DFT results

Task: estimate the r2SCAN+rVV10 result for Mn1 Te3 Zr1 [P2₁/m].
Answer: lattice vibrational free energy at 50 K 22 meV atom⁻¹, lattice vibrational free energy at 100 K 16 meV atom⁻¹, lattice vibrational free energy at 200 K -9 meV atom⁻¹, lattice vibrational free energy at 298 K -46 meV atom⁻¹, lattice vibrational free energy at 600 K -203 meV atom⁻¹ and lattice vibrational free energy at 1000 K -471 meV atom⁻¹

Task: estimate the r2SCAN+U result for B2 Cr1 In1 O6 [R3̄].
Answer: lattice vibrational free energy at 50 K 102 meV atom⁻¹, lattice vibrational free energy at 100 K 102 meV atom⁻¹, lattice vibrational free energy at 200 K 97 meV atom⁻¹, lattice vibrational free energy at 298 K 86 meV atom⁻¹, lattice vibrational free energy at 600 K 24 meV atom⁻¹ and lattice vibrational free energy at 1000 K -109 meV atom⁻¹

Q: What does DFT-r2SCAN give for Ag1 Ba1 S3 Sc1 [P2₁/m]?
A: The lattice vibrational free energy at 50 K is 31 meV atom⁻¹, the lattice vibrational free energy at 100 K is 26 meV atom⁻¹, the lattice vibrational free energy at 200 K is 6 meV atom⁻¹, the lattice vibrational free energy at 298 K is -25 meV atom⁻¹, the lattice vibrational free energy at 600 K is -162 meV atom⁻¹ and the lattice vibrational free energy at 1000 K is -404 meV atom⁻¹.

Q: What does DFT-r2SCAN give for Na₄Ga₃Ge₃O₁₂I sodalite?
A: The lattice vibrational free energy at 50 K is 65 meV atom⁻¹, the lattice vibrational free energy at 100 K is 63 meV atom⁻¹, the lattice vibrational free energy at 200 K is 50 meV atom⁻¹, the lattice vibrational free energy at 298 K is 30 meV atom⁻¹, the lattice vibrational free energy at 600 K is -67 meV atom⁻¹ and the lattice vibrational free energy at 1000 K is -252 meV atom⁻¹.

Task: estimate the r2SCAN+rVV10 result for In2 Mg2 S1 Se4 [P3̄m1].
Answer: lattice vibrational free energy at 50 K 28 meV atom⁻¹, lattice vibrational free energy at 100 K 23 meV atom⁻¹, lattice vibrational free energy at 200 K 2 meV atom⁻¹, lattice vibrational free energy at 298 K -31 meV atom⁻¹, lattice vibrational free energy at 600 K -174 meV atom⁻¹ and lattice vibrational free energy at 1000 K -424 meV atom⁻¹

Q: What does DFT-r2SCAN give for AgScCr₂O₈·2H₂O [P1̄]?
A: The lattice vibrational free energy at 50 K is 122 meV atom⁻¹, the lattice vibrational free energy at 100 K is 120 meV atom⁻¹, the lattice vibrational free energy at 200 K is 110 meV atom⁻¹, the lattice vibrational free energy at 298 K is 93 meV atom⁻¹, the lattice vibrational free energy at 600 K is 10 meV atom⁻¹ and the lattice vibrational free energy at 1000 K is -148 meV atom⁻¹.

Task: estimate the DFT-r2SCAN result for Ba3 Ir1 O6 Sr1 [R3̄c].
Answer: lattice vibrational free energy at 50 K 46 meV atom⁻¹, lattice vibrational free energy at 100 K 43 meV atom⁻¹, lattice vibrational free energy at 200 K 29 meV atom⁻¹, lattice vibrational free energy at 298 K 5 meV atom⁻¹, lattice vibrational free energy at 600 K -108 meV atom⁻¹ and lattice vibrational free energy at 1000 K -315 meV atom⁻¹

Task: estimate the r2SCAN+U+rVV10 result for Co(H₂PO₄)₂·2H₂O [P2₁/c].
Answer: lattice vibrational free energy at 50 K 173 meV atom⁻¹, lattice vibrational free energy at 100 K 172 meV atom⁻¹, lattice vibrational free energy at 200 K 166 meV atom⁻¹, lattice vibrational free energy at 298 K 155 meV atom⁻¹, lattice vibrational free energy at 600 K 100 meV atom⁻¹ and lattice vibrational free energy at 1000 K -16 meV atom⁻¹

Task: estimate the r2SCAN+U result for Mn2 O6 Sr3 [R3̄c].
Answer: lattice vibrational free energy at 50 K 56 meV atom⁻¹, lattice vibrational free energy at 100 K 54 meV atom⁻¹, lattice vibrational free energy at 200 K 44 meV atom⁻¹, lattice vibrational free energy at 298 K 26 meV atom⁻¹, lattice vibrational free energy at 600 K -69 meV atom⁻¹ and lattice vibrational free energy at 1000 K -252 meV atom⁻¹

Task: estimate the DFT-r2SCAN result for Cu1 Mg1 Se3 Y1 [P2₁/m].
Answer: lattice vibrational free energy at 50 K 27 meV atom⁻¹, lattice vibrational free energy at 100 K 22 meV atom⁻¹, lattice vibrational free energy at 200 K 1 meV atom⁻¹, lattice vibrational free energy at 298 K -32 meV atom⁻¹, lattice vibrational free energy at 600 K -175 meV atom⁻¹ and lattice vibrational free energy at 1000 K -425 meV atom⁻¹

Task: estimate the DFT-r2SCAN result for P3 Ti4 [I4̄3d].
Answer: lattice vibrational free energy at 50 K 47 meV atom⁻¹, lattice vibrational free energy at 100 K 46 meV atom⁻¹, lattice vibrational free energy at 200 K 36 meV atom⁻¹, lattice vibrational free energy at 298 K 16 meV atom⁻¹, lattice vibrational free energy at 600 K -85 meV atom⁻¹ and lattice vibrational free energy at 1000 K -276 meV atom⁻¹

Task: estimate the DFT-r2SCAN result for Ba1 Cl2 Hg2 O2 [P4/mbm].
Answer: lattice vibrational free energy at 50 K 33 meV atom⁻¹, lattice vibrational free energy at 100 K 27 meV atom⁻¹, lattice vibrational free energy at 200 K 3 meV atom⁻¹, lattice vibrational free energy at 298 K -31 meV atom⁻¹, lattice vibrational free energy at 600 K -177 meV atom⁻¹ and lattice vibrational free energy at 1000 K -429 meV atom⁻¹

Task: estimate the r2SCAN+U result for Mn1 O3 Rb3 [P2₁/c].
Answer: lattice vibrational free energy at 50 K 40 meV atom⁻¹, lattice vibrational free energy at 100 K 35 meV atom⁻¹, lattice vibrational free energy at 200 K 16 meV atom⁻¹, lattice vibrational free energy at 298 K -14 meV atom⁻¹, lattice vibrational free energy at 600 K -144 meV atom⁻¹ and lattice vibrational free energy at 1000 K -375 meV atom⁻¹

Task: estimate the r2SCAN+rVV10 result for vacancy-ordered double perovskite Rb2PdCl6 [Fm-3m].
Answer: lattice vibrational free energy at 50 K 28 meV atom⁻¹, lattice vibrational free energy at 100 K 22 meV atom⁻¹, lattice vibrational free energy at 200 K -1 meV atom⁻¹, lattice vibrational free energy at 298 K -35 meV atom⁻¹, lattice vibrational free energy at 600 K -184 meV atom⁻¹ and lattice vibrational free energy at 1000 K -439 meV atom⁻¹

Q: What does DFT-r2SCAN give for Ba2Si3O8 [P21/c]?
A: The lattice vibrational free energy at 50 K is 84 meV atom⁻¹, the lattice vibrational free energy at 100 K is 82 meV atom⁻¹, the lattice vibrational free energy at 200 K is 71 meV atom⁻¹, the lattice vibrational free energy at 298 K is 54 meV atom⁻¹, the lattice vibrational free energy at 600 K is -31 meV atom⁻¹ and the lattice vibrational free energy at 1000 K is -195 meV atom⁻¹.

Task: estimate the DFT-r2SCAN result for As1 Mg2 Na2 P1 [P4mm].
Answer: lattice vibrational free energy at 50 K 34 meV atom⁻¹, lattice vibrational free energy at 100 K 31 meV atom⁻¹, lattice vibrational free energy at 200 K 14 meV atom⁻¹, lattice vibrational free energy at 298 K -14 meV atom⁻¹, lattice vibrational free energy at 600 K -142 meV atom⁻¹ and lattice vibrational free energy at 1000 K -370 meV atom⁻¹

Q: What does r2SCAN+U give for ordered W₀.₅Mo₀.₅O₂ [Cmmm]?
A: The lattice vibrational free energy at 50 K is 71 meV atom⁻¹, the lattice vibrational free energy at 100 K is 70 meV atom⁻¹, the lattice vibrational free energy at 200 K is 62 meV atom⁻¹, the lattice vibrational free energy at 298 K is 48 meV atom⁻¹, the lattice vibrational free energy at 600 K is -32 meV atom⁻¹ and the lattice vibrational free energy at 1000 K is -192 meV atom⁻¹.

Task: estimate the r2SCAN+rVV10 result for O5 Pd1 Se2 [C2/c].
Answer: lattice vibrational free energy at 50 K 67 meV atom⁻¹, lattice vibrational free energy at 100 K 65 meV atom⁻¹, lattice vibrational free energy at 200 K 54 meV atom⁻¹, lattice vibrational free energy at 298 K 36 meV atom⁻¹, lattice vibrational free energy at 600 K -56 meV atom⁻¹ and lattice vibrational free energy at 1000 K -232 meV atom⁻¹

Task: estimate the DFT-r2SCAN result for Ta8W [I4/mmm].
Answer: lattice vibrational free energy at 50 K 23 meV atom⁻¹, lattice vibrational free energy at 100 K 18 meV atom⁻¹, lattice vibrational free energy at 200 K -6 meV atom⁻¹, lattice vibrational free energy at 298 K -41 meV atom⁻¹, lattice vibrational free energy at 600 K -193 meV atom⁻¹ and lattice vibrational free energy at 1000 K -454 meV atom⁻¹

Q: What does DFT-r2SCAN give for Nb1 Pd2 [Immm]?
A: The lattice vibrational free energy at 50 K is 28 meV atom⁻¹, the lattice vibrational free energy at 100 K is 24 meV atom⁻¹, the lattice vibrational free energy at 200 K is 5 meV atom⁻¹, the lattice vibrational free energy at 298 K is -26 meV atom⁻¹, the lattice vibrational free energy at 600 K is -163 meV atom⁻¹ and the lattice vibrational free energy at 1000 K is -405 meV atom⁻¹.

Q: What does r2SCAN+rVV10 give for Te2 W1 [R3m]?
A: The lattice vibrational free energy at 50 K is 26 meV atom⁻¹, the lattice vibrational free energy at 100 K is 21 meV atom⁻¹, the lattice vibrational free energy at 200 K is -1 meV atom⁻¹, the lattice vibrational free energy at 298 K is -34 meV atom⁻¹, the lattice vibrational free energy at 600 K is -180 meV atom⁻¹ and the lattice vibrational free energy at 1000 K is -433 meV atom⁻¹.

Q: What does DFT-r2SCAN give for Cd2 Ge1 P4 Sn1 [I4̄]?
A: The lattice vibrational free energy at 50 K is 38 meV atom⁻¹, the lattice vibrational free energy at 100 K is 34 meV atom⁻¹, the lattice vibrational free energy at 200 K is 16 meV atom⁻¹, the lattice vibrational free energy at 298 K is -11 meV atom⁻¹, the lattice vibrational free energy at 600 K is -138 meV atom⁻¹ and the lattice vibrational free energy at 1000 K is -364 meV atom⁻¹.

Q: What does r2SCAN+U give for As1 Fe1 O4 [P1̄]?
A: The lattice vibrational free energy at 50 K is 76 meV atom⁻¹, the lattice vibrational free energy at 100 K is 74 meV atom⁻¹, the lattice vibrational free energy at 200 K is 66 meV atom⁻¹, the lattice vibrational free energy at 298 K is 50 meV atom⁻¹, the lattice vibrational free energy at 600 K is -33 meV atom⁻¹ and the lattice vibrational free energy at 1000 K is -196 meV atom⁻¹.

Task: estimate the r2SCAN+rVV10 result for Ag1 Ba1 S1 Te2 Y1 [Cmcm].
Answer: lattice vibrational free energy at 50 K 21 meV atom⁻¹, lattice vibrational free energy at 100 K 14 meV atom⁻¹, lattice vibrational free energy at 200 K -13 meV atom⁻¹, lattice vibrational free energy at 298 K -52 meV atom⁻¹, lattice vibrational free energy at 600 K -215 meV atom⁻¹ and lattice vibrational free energy at 1000 K -491 meV atom⁻¹